When the (001) surface plane of monoclinic CoSi3P3 [P21] (spin-unpolarized) is calculated with r2SCAN, the surface energy per unit area is 1.4 J m-2.
We ran r2SCAN+rVV10 on the (102) surface plane of tetragonal MgGa2SnAs4 [I-4] and found that its surface energy per unit area is 0.8 J m-2.